Formula	Theory	Energy of adsorption of CO on the surface [eV]
Os3Sn/Os(0001) at +0.4% strain, 125 °C	RPBE	-1.47